## YTi6Sn4 (10-11) (R-3m, No. 166), 4.8 Å thick layer
r²SCAN results
mean nearest-neighbour distance: 2.686 Å
separation of the film's two opposite outermost atomic planes: 2.893 Å
minimum nearest-neighbour distance: 2.423 Å